Simulation summary

MoS$_{2}$ monolayer with 8.6 added H atoms/nm², recoil ejection of H2S from the surface, surface-normal impulse toward the vacuum on all of H$_{2}$S, linked to the slab by 1 S–Mo bond, its S located 0.66 Å below the uppermost atom, 1.40 nm² cell at 0 K | r2SCAN | S–Mo bond length to the surface before the recoil 2.76 angstrom | pre-kick mean S-H bond length in the group 1.38 angstrom | summed Bader atomic charges of the moiety before the momentum kick 0.09 e | pre-recoil Bader charge Q$_{B}$ of the S that receives the kick -0.10 e | mean Bader charge on the bonded Mo neighbors before the kick 1.04 e